GaSi₂Sb (P4̄2m, tetragonal) by r2SCAN+rVV10 → density 4.30 g/cm³, cohesive energy 3.89 eV/atom
Al₂MgB₂₈ (P1, triclinic) by r2SCAN meta-GGA → formation energy -0.11 eV/atom